Computed values

At the PBEsol on HSE06 geometries level, the hydrogen–zinc complex (H_i–Zn_In) in bixbyite In2O3 (charge +1, spin 1/2, on the In site with 6 O at a mean 2.19 Å, about C1 symmetry, nucleus: In with 6 O at 2.15 to 2.26 Å, 2.26 Å from the atom with the most spin) (remark: the isotropic part lacks core polarization) shows an A_iso(¹¹⁵In) of -61.5 MHz and a b(¹¹⁵In) (A∥ = a + 2b) of -1.55 MHz.
At the DD-PBE0 on HSE06 geometries level, the vacancy–hafnium complex (V_In–Hf_In) in monoclinic InGaZnO4 in #10 (Ga and Zn ordered in rows, charge -1, spin 1/2, on the In site with 6 O at a mean 2.19 Å and the In site with 6 O at a mean 2.19 Å, about C1 symmetry, nucleus: In with 6 O at 2.13 to 2.21 Å, 5.06 Å from the atom with the most spin) (remark: the isotropic part lacks core polarization) shows an A_iso(¹¹⁵In) of -5.89 MHz and a b(¹¹⁵In) (A∥ = a + 2b) of 0.27 MHz.